HSE06 gives In10N2As5PSb2 (space group Pm) (remark: doubtful: it includes the strain energy of another functional's geometry) an energy of mixing ΔE<sub>mix</sub> (reference states: In<sub>5</sub>NAs<sub>3</sub>Sb and In<sub>5</sub>NP<sub>3</sub>Sb, both in space group R3m) of 1.579 meV per atom.